Calculated properties

Compound; Case; Functional; Remark; Maxwellian-averaged ionization rate coefficient at an electron temperature of 2 eV [m³/s]; Maxwellian-averaged ionization rate coefficient at an electron temperature of 3 eV [m³/s]; Maxwellian-averaged ionization rate coefficient at an electron temperature of 5 eV [m³/s]; Maxwellian-averaged ionization rate coefficient at an electron temperature of 10 eV [m³/s]
gaseous GeH2(SiH3); name: dihydrido(silyl)germanium; binary-encounter-Bethe (BEB) theory on G0W0 levels//ωB97X-D3(BJ); not checked against measurements; 4.8e-16; 3.3e-15; 1.8e-14; 8.3e-14
gaseous Sc(NMe2)3; name: tris(dimethylamido)scandium; binary-encounter-Bethe (BEB) theory on G0W0 levels//ωB97X-D3(BJ); not checked against measurements; 1.5e-15; 9.2e-15; 5e-14; 2.3e-13
gaseous Ga(OH)(Me-amd)2; name: bis(N,N'-dimethylacetamidinato)(hydroxo)gallium; binary-encounter-Bethe (BEB) theory on Hartree-Fock orbitals with an ωB97M-V threshold; not checked against measurements; 1.3e-15; 7.7e-15; 4.3e-14; 2.2e-13
gaseous RuCl4; name: ruthenium tetrachloride; binary-encounter-Bethe (BEB) theory on G0W0 levels//ωB97X-D3(BJ); "not checked against measurements; a ground state's spin is unsure"; 3.9e-16; 3.5e-15; 2.5e-14; 1.3e-13
gaseous GaMe3(thf); name: trimethyl(tetrahydrofuran)gallium; binary-encounter-Bethe (BEB) theory on Hartree-Fock orbitals with an ωB97M-V threshold; not checked against measurements; 6.4e-16; 4.6e-15; 2.9e-14; 1.5e-13
gaseous NbO(OMe); name: methoxooxoniobium; binary-encounter-Bethe (BEB) theory on G0W0 levels//ωB97X-D3(BJ); not checked against measurements; 8.1e-16; 4.5e-15; 2.2e-14; 9.5e-14
gaseous MgBr(NH2); name: amidobromomagnesium; binary-encounter-Bethe (BEB) theory on G0W0 levels//ωB97X-D3(BJ); not checked against measurements; 4.4e-16; 3.3e-15; 1.9e-14; 8.6e-14
gaseous WCl4; name: tungsten tetrachloride; binary-encounter-Bethe (BEB) theory on G0W0 levels//ωB97X-D3(BJ); not checked against measurements; 4.8e-16; 3.9e-15; 2.6e-14; 1.3e-13